Simulation summary

diamond (carbon), Mn interstitial (Mn_{i}), lowest-energy state along the hop path by r2SCAN (remark: this method missed its lab check) -> relaxation volume of the defect with charge +1, electron chemical potential at the VBM 15.6 Å3, relaxation volume at charge +1, Fermi level at the bottom of the conduction band 16.5 Å3